DFT results

a-InGaZnO4 obtained at a quenching rate of 3 K ps⁻¹, Zn atom (bonded to 5 O; to 4 O without the defect; 2.85 Å from the defect) at interstitial H (charge -1; as a hydroxyl; nearest metals Ga at 2.4 Å, Ga at 2.5 Å, Zn at 2.5 Å, Ga at 2.6 Å and In at 2.7 Å) by HSE06 on r2SCAN geometries (remark: such values missed their lab check; a learned potential made the glass; metals trap two of the electrons, and in HSE06 such forms are almost never as stable as charge +1; includes a lasting rearrangement of the glass) -> quadrupole coupling C_Q of ⁶⁷Zn 22.2 MHz
gaseous RhOCl2⁻, triplet, anion of: dichlorooxorhodium by ωB97X-D3(BJ) -> zero-point energy 0.119 eV
reaction Mo(PF3)6(g) + 18 chd(g) → Mo(s) + 18 C6H6(g) + 6 PH3(g) + 18 HF(g), chd: 1,3-cyclohexadiene by optB88-vdW//rev-vdW-DF2 (remark: this method missed its lab check, putting depositions too far uphill) -> electronic reaction energy 8.35 eV, reaction free energy with each gas at 1 bar (200 °C) -9.26 eV, reaction free energy with each gas at 1 bar (300 °C) -12.42 eV, reaction free energy with each gas at 1 bar (400 °C) -15.61 eV
zinc-blende InP in F-43m, Cd on In's site, in the growth that favours it most, with chemical potentials relative to the elements of -0.04 eV for Cd and -0.47 eV for In by r2SCAN+rVV10 with HSE06 band edges + a hydrogenic model with r2SCAN's band mass (remark: not checked against measurements) -> formation energy with Fermi level at valence band top (charge 0) 1.08 eV
gas-phase reaction Nb(N(CH3)2)5 → NbH(N(CH3)2)4 + CH3NCH2 by RPBE//PBE0-D3(BJ) (remark: the same calculation in ωB97M-V missed its lab check on main-group barriers) -> activation enthalpy at 298 K (one step) 144.2 kJ/mol
the reaction MoCl* + H* → Mo* + HCl* on Si-terminated tetragonal MoSi2(112) by RPBE//rev-vdW-DF2 (remark: this method puts whole depositions too far uphill) -> reaction energy (each species adsorbed separately) 2.35 eV
Ge(GeH3)3-OGeH3(aq), before any attack on the bond shown by the dash by ωB97M-V/SMD//B3LYP-D4 -> Ge-O Wiberg bond order (bond to the leaving group) 0.74, intrinsic atomic orbital charge on the central Ge 0.45 e, intrinsic atomic orbital charge on the leaving O -0.94 e, HOMO energy -8.904 eV, LUMO energy (may be a diffuse state) 1.010 eV
gaseous W2Cl10 in the saturated vapor over solid W2Cl10, molecular crystal, space group P-1, 1 formula unit per primitive cell, hypothetical packing copied from the Mo analogue by PBE0-D4//rev-vdW-DF2 (remark: the same calculation in rev-vdW-DF2 missed its lab check on differences between like compounds; melting and decomposition are ignored; the crystal's vibrations may need more k-points; the crystal's electronic state is unsure) -> mole fraction (at the temperature where the vapor pressure is 1 Torr) 0.00050
NiCp2 adsorbed on Ni/Si-terminated NiSi(010) (axes b < a < c) by rev-vdW-DF2 (remark: this method missed its lab check on binding energies) -> harmonic free energy of adsorption at 10 Pa (200 °C) -0.63 eV, harmonic free energy of adsorption at 10 Pa (300 °C) -0.33 eV, harmonic free energy of adsorption at 10 Pa (400 °C) -0.03 eV
Ni at the Σ5 (210)[001] symmetric tilt grain boundary in fcc Rh, substituting for Rh, 1.24 solute atoms per nm² by PBEsol + Landauer transport (remark: the same calculation in r2SCAN missed its lab check on pure metals' clean boundaries; what a magnetic solute adds depends strongly on the functional; the functionals differ on the solute's moment; may not be converged; its magnetic state is unsure) -> specific resistance added to the clean boundary's 0.031 fΩ m², specific resistance 0.348 fΩ m², mean electron reflection probability 44.9 %, Landauer conductance per area 1.289 ×10¹⁵ S/m²
Rh(CH3C(CH2)CH3)F5* → RhF5* + CH3C(CH2)CH3* on the Al/Rh-terminated RhAl(110) surface by harmonic transition-state theory on optB88-vdW//rev-vdW-DF2 (remark: the same calculation in rev-vdW-DF2 missed its lab check on barriers; only an estimate, as no saddle converged) -> log10 of the forward rate constant in s⁻¹ (200 °C) 9.7, log10 of the forward rate constant in s⁻¹ (300 °C) 10.4, log10 of the forward rate constant in s⁻¹ (400 °C) 10.8, log10 of the backward rate constant in s⁻¹ (300 °C, per site at unit coverages) 1.7
Fe3Al2Si4 in Cmcm, r2SCAN structure, axes a < c < b by r2SCAN + Boltzmann transport with a constant mean free path (remark: this method missed its lab check; so anisotropic that a polycrystal's value can lie far from the mean; numerically unsure, as it hardly conducts in one direction) -> apparent carrier density from the size of the mean Hall coefficient at 295 K 0.226 ×10²² cm⁻³
non-crystalline HfO2 with 6.7 surface OH groups per square nanometer, butyltrihydroxysilane adsorbed, 1.19 nm² cell, gas at 10 Pa by transition-state theory on optB88-vdW//r2SCAN+rVV10 (remark: not checked against measurements; one patch of a glass that a learned potential made) -> log10 of the equilibrium fractional coverage by the intact molecule, ignoring reactions (250 °C) 0.0
titanium disilicide in Cmcm, O interstitial by r2SCAN + defect scattering theory (remark: not checked against measurements) -> residual resistivity in the dilute limit (averaged over directions) 40.4 μΩ cm per at.%, residual resistivity in the dilute limit (along a) 20.1 μΩ cm per at.%, residual resistivity in the dilute limit (along b) 72.1 μΩ cm per at.%, residual resistivity in the dilute limit (along c) 29.1 μΩ cm per at.%
Si(100)-(2×1), with one H on each dimer atom, reaction Si-H* + MoO2Cl2 → Si-MoO2Cl* + HCl at a full inhibitor layer of butylphosphonic acid (bound by BuPO3H2 + H* → PC4H10O3* + H2; 5.1 per nm²), 1.18 nm² cell by HSE06-D3(BJ)//r2SCAN+rVV10 (remark: not checked against measurements; from a constrained structure, not a true saddle; other bonds change too) -> transition-state energy (relative to the separated reactants) 3.90 eV, activation barrier (from the adsorbed state) 4.29 eV, shift of the transition-state energy by the inhibitor (inhibited less uninhibited surface, each at its best site) 3.47 eV
reactant-side complex (gas-phase ligand exchange, RuF5 + BH3 → RuHF4 + BH2F), quartet by PBE0-D3(BJ)//ωB97X-D3(BJ) (remark: not checked against measurements) -> enthalpy at 298 K relative to the separated reactants -68.3 kJ/mol